compound	space group	system	method	theoretical band gap [eV]
MoS3 (molybdenum trisulphide)	Pnma, No. 62	ε_biax = +2.4% in the (001) plane, all other strains zero	HSE06	1.55
Cu2FeAlO4	P-3m1, No. 164	under biaxial strain of +2% in the (10-10) plane	PBEsol	0.00